| Compound | System | Functional | Remark | Result |
|---|---|---|---|---|
| interstitial O near the interface of SiO2 on 4H-SiC(11-20) | 0.8 Å into the amorphous SiO2 from interface 1, bonded to 2 Si at charge +1, bonded to 2 Si at charge -2 | TASK | one site in one model; its rebonding leaves an atom further out short of a bond; the defect moves or rebonds away from this site; not converged with the cell's size; its depth differs with its charge; the same calculation in HSE06 missed its lab check | spacing of the (q/q−1) and (q+1/q) charge transition levels, U_eff = ε(q/q−1) − ε(q+1/q), at q = -1 1.38 eV |
| Si on Hf's site near the interface of monoclinic HfO2(001) on amorphous SiO2 | interface 1 + 3.9 Å into m-HfO2, 7 oxygen neighbours | HSE06 | one site in one model; this method missed its lab check | spacing of the (q/q−1) and (q+1/q) charge transition levels, U_eff = ε(q/q−1) − ε(q+1/q), at q = -1 -0.13 eV |
| interstitial H near the Si(110)/SiO2 interface | on the a-SiO2 side, 4.4 Å from interface 1, bonds: 1 O at charge +1, 1 Si at charge -1 | HISS | one site in one model; its rebonding leaves an atom further out short of a bond; its depth differs with its charge; the same calculation in HSE06 missed its lab check | spacing of the (q/q−1) and (q+1/q) charge transition levels, U_eff = ε(q/q−1) − ε(q+1/q), at q = 0 -1.91 eV |
| Ge vacancy defect near the (001) Ge/SiO2 interface | 7.7 Å into Ge from interface 1, 4-fold Ge-coordinated site | HISS | one site in one model; not converged with the cell's size; the same calculation in HSE06 missed its lab check | spacing of the (q/q−1) and (q+1/q) charge transition levels, U_eff = ε(q/q−1) − ε(q+1/q), at q = 0 0.16 eV; spacing of the (q/q−1) and (q+1/q) charge transition levels, U_eff = ε(q/q−1) − ε(q+1/q), at q = -1 0.31 eV; spacing of the (q/q−1) and (q+1/q) charge transition levels, U_eff = ε(q/q−1) − ε(q+1/q), at q = -2 0.37 eV; spacing of the (q/q−1) and (q+1/q) charge transition levels, U_eff = ε(q/q−1) − ε(q+1/q), at q = -3 0.38 eV |
| an O vacancy near the interface of amorphous Al2O3 on bixbyite In2O3(001) | 4.8 Å into the bixbyite In2O3 from interface 2, at a site bonded to 4 In | TASK | one site in one model; not converged with the cell's size; the same calculation in HSE06 missed its lab check | spacing of the (q/q−1) and (q+1/q) charge transition levels, U_eff = ε(q/q−1) − ε(q+1/q), at q = +1 0.07 eV |
| substitutional N at the O site in a-InGaZnO with In:Ga:Zn = 2:3:1 | oxygen position formerly bound to one gallium (1.98 Å) and three indium atoms (2.14, 2.20, 2.28 Å) | DD-PBE0 | a learned potential made the glass; not checked against measurements, and a related check on crystals missed; a single hole may be bound too weakly; one site in one model | effective correlation energy U -1.89 eV |
| an O vacancy near the interface of amorphous Al2O3 on β-Ga2O3(-201) | 1.4 Å into the amorphous Al2O3 from interface 1, at a site bonded to 3 Al | TASK | one site in one model; a lower structure may be missing; the same calculation in HSE06 missed its lab check | spacing of the (q/q−1) and (q+1/q) charge transition levels, U_eff = ε(q/q−1) − ε(q+1/q), at q = +1 -0.69 eV |
| an O vacancy near the interface of amorphous La2O3 on amorphous HfO2 | 5.4 Å into the amorphous HfO2 from interface 1, at a site bonded to 3 Hf | HSE06 | one site in one model; the carrier is trapped on other atoms nearby; this method missed its lab check | spacing of the (q/q−1) and (q+1/q) charge transition levels, U_eff = ε(q/q−1) − ε(q+1/q), at q = -1 -0.78 eV |
| vacant Ga site near the interface of pseudomorphic Al0.5Ga0.5N on GaN(0001) | 6.2-Å depth in GaN relative to interface 1, (0001) (Ga-polar) GaN face adjoining Al0.5Ga0.5N, bonded to 4 N atoms | r²SCAN | one site in one model; the defect moves or rebonds away from this site; the same calculation in HSE06 missed its lab check | spacing of the (q/q−1) and (q+1/q) charge transition levels, U_eff = ε(q/q−1) − ε(q+1/q), at q = +3 0.73 eV |
| Si vacancy (V_Si) near the Al2O3/4H-SiC(0001) interface | depth 5.9 Å in 4H-SiC from interface 1, Si-face (0001) 4H-SiC/Al2O3, 4-fold C-coordinated site | HSE06 | one site in one model; this method missed its lab check | spacing of the (q/q−1) and (q+1/q) charge transition levels, U_eff = ε(q/q−1) − ε(q+1/q), at q = -2 0.29 eV; spacing of the (q/q−1) and (q+1/q) charge transition levels, U_eff = ε(q/q−1) − ε(q+1/q), at q = -3 0.47 eV |
| interstitial H near the interface of amorphous Al2O3 on monolayer MoS2 | 0.1 Å into the monolayer MoS2 from interface 2, bonded to 1 O at charge +1, bonded to 1 Al at charge -1 | r2SCAN+rVV10 | one site in one model; includes a wider rearrangement of the stack; not converged with the cell's size; its depth differs with its charge; the same calculation in HSE06 missed its lab check | spacing of the (q/q−1) and (q+1/q) charge transition levels, U_eff = ε(q/q−1) − ε(q+1/q), at q = 0 -3.43 eV |
| near-interfacial oxygen vacancy in the Al2SiO5/GaN(0001) system | depth 0.8 Å in the amorphous Al2SiO5 from interface 1 (Ga-polar (0001) GaN/a-Al2SiO5), site with 2 Al and 1 Ga neighbours | r²SCAN | one site in one model; a lower structure may be missing; the same calculation in HSE06 missed its lab check | spacing of the (q/q−1) and (q+1/q) charge transition levels, U_eff = ε(q/q−1) − ε(q+1/q), at q = +1 0.39 eV |
| O at an interstitial site in a-InGaZnO4 | at a site where it rests at charge 0 as a peroxide ion, with O bonded to Ga at 1.86 Å, Ga at 2.25 Å, and O bonded to Zn at 1.92 Å | HSE06 (relaxed in HSE06) | a learned potential made the glass; not checked against measurements, and a related check on crystals missed; one site in one model; includes a lasting rearrangement of the glass | effective correlation energy U -0.16 eV |
| N on O's site near the interface of amorphous HfO2 on amorphous InGaZn4O7 | 0.2 Å into the amorphous InGaZn4O7 from interface 2, at a site bonded to 2 Hf + 1 Zn | HISS | one site in one model; the same calculation in HSE06 missed its lab check | spacing of the (q/q−1) and (q+1/q) charge transition levels, U_eff = ε(q/q−1) − ε(q+1/q), at q = +1 0.27 eV; spacing of the (q/q−1) and (q+1/q) charge transition levels, U_eff = ε(q/q−1) − ε(q+1/q), at q = 0 0.42 eV |
| interstitial O in amorphous In-Zn oxide (In:Zn = 1:5) | at a site where it rests at charge 0 as a peroxide ion, with O bonded to In at 2.16 Å, In at 2.21 Å, and O bonded to Zn at 1.97 Å, Zn at 2.00 Å | HISS | a learned potential made the glass; not checked against measurements, and a related check on crystals missed; a single hole may be bound too weakly; one site in one model; includes a lasting rearrangement of the glass; a lower form of another sort isn't counted | effective correlation energy U -0.46 eV |
| Ga_As substitutional defect near the HfO2/GaAs(110) interface | 1.1 Å deep in GaAs, measured from interface 1 (upper (110) face of GaAs against HfO2), 3 Ga + 1 Hf neighbours | r²SCAN | one site in one model; not converged with the cell's size; the same calculation in HSE06 missed its lab check | spacing of the (q/q−1) and (q+1/q) charge transition levels, U_eff = ε(q/q−1) − ε(q+1/q), at q = 0 1.05 eV; spacing of the (q/q−1) and (q+1/q) charge transition levels, U_eff = ε(q/q−1) − ε(q+1/q), at q = -1 0.11 eV |
| Si vacancy defect near the (001) Si/Al2O3 interface | in Si, 4.6 Å from interface 1 (upper Si(001) face in contact with Al2O3), site coordinated by 4 Si | HSE06 | one site in one model; a nearby site is lower; a lower state of another sort isn't counted; includes a wider rearrangement of the stack; not converged with the cell's size; this method missed its lab check | spacing of the (q/q−1) and (q+1/q) charge transition levels, U_eff = ε(q/q−1) − ε(q+1/q), at q = +1 0.07 eV; spacing of the (q/q−1) and (q+1/q) charge transition levels, U_eff = ε(q/q−1) − ε(q+1/q), at q = 0 1.23 eV |
| interstitial In near the interface of amorphous Al2O3 on amorphous InGa3Zn2O8 | 2.8 Å into the amorphous InGa3Zn2O8 from interface 1, bonded to 6 O at charge +3, bonded to 1 Ga + 3 O at charge +1 | HSE06 | one site in one model; includes a wider rearrangement of the stack; not converged with the cell's size; this method missed its lab check | spacing of the (q/q−1) and (q+1/q) charge transition levels, U_eff = ε(q/q−1) − ε(q+1/q), at q = +2 -0.45 eV |
| V_Si near the SiO2/Si0.5Ge0.5(001) interface (Si0.5Ge0.5 pseudomorphic to Si) | 2.2 Å from interface 1 on the Si0.5Ge0.5 side, at a site with 2 Ge and 2 Si nearest neighbours | r²SCAN | one site in one model; not converged with the cell's size; the same calculation in HSE06 missed its lab check | spacing of the (q/q−1) and (q+1/q) charge transition levels, U_eff = ε(q/q−1) − ε(q+1/q), at q = -1 0.36 eV |
| a Ge vacancy near the interface of HfO2 on Ge(001) | 1.8 Å into the Ge from interface 1, the upper (001) face of Ge against HfO2, at a site bonded to 4 Ge | HISS | one site in one model; the defect moves or rebonds away from this site; includes a wider rearrangement of the stack; the same calculation in HSE06 missed its lab check | spacing of the (q/q−1) and (q+1/q) charge transition levels, U_eff = ε(q/q−1) − ε(q+1/q), at q = +3 0.23 eV |
| interstitial O near the interface of amorphous HfO2 on amorphous In3GaZn2O8 | 1.4 Å into the amorphous HfO2 from interface 2, bonded to 2 Hf + 1 O at charge 0, bonded to 2 Hf + 1 Zn at charge -2 | TASK | one site in one model; the defect moves or rebonds away from this site; not converged with the cell's size; the same calculation in HSE06 missed its lab check | spacing of the (q/q−1) and (q+1/q) charge transition levels, U_eff = ε(q/q−1) − ε(q+1/q), at q = -1 -1.03 eV |
| As-vacancy defect close to the HfO2-on-InAs(001) interface (InAs termination: In) | at 5.0 Å into InAs off interface 1, the cation-terminated InAs (001) upper face bordering HfO2, with bonds to 4 In | r²SCAN | one site in one model; the defect moves or rebonds away from this site; not converged with the cell's size; the same calculation in HSE06 missed its lab check | spacing of the (q/q−1) and (q+1/q) charge transition levels, U_eff = ε(q/q−1) − ε(q+1/q), at q = -2 0.02 eV; spacing of the (q/q−1) and (q+1/q) charge transition levels, U_eff = ε(q/q−1) − ε(q+1/q), at q = -3 0.64 eV |
| oxygen interstitial near the heterointerface of an amorphous ZrO2 film on amorphous SiO2 | within amorphous ZrO2, 0.6 Å off interface 1, attached to 2 O in charge state q = +2, to 2 Si and 1 Zr in charge state q = -2 | HISS | one site in one model; includes a wider rearrangement of the stack; the defect moves or rebonds away from this site; not converged with the cell's size; an unsure charge correction; its depth differs with its charge; the same calculation in HSE06 missed its lab check | spacing of the (q/q−1) and (q+1/q) charge transition levels, U_eff = ε(q/q−1) − ε(q+1/q), at q = -1 -1.33 eV |
| interstitial hydrogen near the interface of SiO2 with Si0.75Ge0.25(001) pseudomorphically strained to Si | on the a-SiO2 side, 1.0 Å from interface 2, bonds: 1 O at charge +1, 1 Si at charge -1 | r²SCAN | one site in one model; its rebonding leaves an atom further out short of a bond; the same calculation in HSE06 missed its lab check | spacing of the (q/q−1) and (q+1/q) charge transition levels, U_eff = ε(q/q−1) − ε(q+1/q), at q = 0 0.19 eV |
| near-interfacial nitrogen vacancy in the SiO2/GaN(1-100) system | 0.5 Å from interface 1 on the GaN side, at a site with 3 Ga and 1 Si nearest neighbours | HSE06 | one site in one model; includes a wider rearrangement of the stack; the carrier is trapped on other atoms nearby; this method missed its lab check | spacing of the (q/q−1) and (q+1/q) charge transition levels, U_eff = ε(q/q−1) − ε(q+1/q), at q = +1 1.59 eV; spacing of the (q/q−1) and (q+1/q) charge transition levels, U_eff = ε(q/q−1) − ε(q+1/q), at q = 0 0.06 eV; spacing of the (q/q−1) and (q+1/q) charge transition levels, U_eff = ε(q/q−1) − ε(q+1/q), at q = -1 1.15 eV |
| interstitial O in amorphous In-Ga-Zn oxide (In:Ga:Zn = 1:2:1) | at a site where it rests at charge 0 as a peroxide ion, with O bonded to Ga at 1.93 Å, Zn at 1.99 Å, and O bonded to Ga at 1.84 Å | r²SCAN | a learned potential made the glass; not checked against measurements, and a related check on crystals missed; a single hole may be bound too weakly; one site in one model | effective correlation energy U -0.29 eV |
| N vacancy near the interface of SiO2 on the polar faces of Al0.25Ga0.75N | 3.9 Å into the Al0.25Ga0.75N from interface 1, the metal face, (0001), of Al0.25Ga0.75N against SiO2, at a site bonded to 2 Al + 2 Ga | HISS | one site in one model; includes a wider rearrangement of the stack; the same calculation in HSE06 missed its lab check | spacing of the (q/q−1) and (q+1/q) charge transition levels, U_eff = ε(q/q−1) − ε(q+1/q), at q = +1 2.81 eV; spacing of the (q/q−1) and (q+1/q) charge transition levels, U_eff = ε(q/q−1) − ε(q+1/q), at q = 0 0.05 eV |
| H interstitial near where HfO2 meets the (0001) face of GaN | depth 4.6 Å in amorphous HfO2 from interface 2 (N-polar (000-1) GaN/a-HfO2), q = +1: bonded to 1 O, q = -1: bonded to 3 Hf | TASK | one site in one model; the H stays a proton, with its electrons on the stack's own atoms; not converged with the cell's size; the same calculation in HSE06 missed its lab check | spacing of the (q/q−1) and (q+1/q) charge transition levels, U_eff = ε(q/q−1) − ε(q+1/q), at q = 0 -2.44 eV |
| H interstitial near the interfaces of a ZrO2/SiO2/Si(001) gate stack | d = 0.4 Å into a-ZrO2 from the first SiO2/ZrO2 interface (interface 2), 1×O in the +1 state, 2×Zr in the -1 state | r²SCAN | one site in one model; includes a wider rearrangement of the stack; the H stays a proton, with its electrons on the stack's own atoms; its depth differs with its charge; the same calculation in HSE06 missed its lab check | spacing of the (q/q−1) and (q+1/q) charge transition levels, U_eff = ε(q/q−1) − ε(q+1/q), at q = 0 -1.86 eV |
| vacant In site close to the coherent, pseudomorphic In0.5Ga0.5As/InP(001) interface | distance from interface 1 into In0.5Ga0.5As = 2.2 Å, 4 bonds to As | HISS | one site in one model; the defect moves or rebonds away from this site; the same calculation in HSE06 missed its lab check | spacing of the (q/q−1) and (q+1/q) charge transition levels, U_eff = ε(q/q−1) − ε(q+1/q), at q = +2 -0.59 eV |
| an O vacancy near the interface of amorphous SiO2 on β-Ga2O3(010) | 3.7 Å into the β-Ga2O3 from interface 1, at a site bonded to 3 Ga | HISS | one site in one model; the same calculation in HSE06 missed its lab check | spacing of the (q/q−1) and (q+1/q) charge transition levels, U_eff = ε(q/q−1) − ε(q+1/q), at q = +1 -0.55 eV |
| O interstitial near where Al2O3 meets the (0001) face of Al0.25Ga0.75N | 0.5 Å into the Al0.25Ga0.75N from interface 1, the Ga face, (0001), of Al0.25Ga0.75N against Al2O3, bonded to 1 Al + 3 Ga at charge +2, bonded to 1 Al + 2 Ga at charge -2 | TASK | one site in one model; includes a wider rearrangement of the stack; the defect moves or rebonds away from this site; its depth differs with its charge; the same calculation in HSE06 missed its lab check | spacing of the (q/q−1) and (q+1/q) charge transition levels, U_eff = ε(q/q−1) − ε(q+1/q), at q = 0 1.79 eV; spacing of the (q/q−1) and (q+1/q) charge transition levels, U_eff = ε(q/q−1) − ε(q+1/q), at q = -1 -0.04 eV |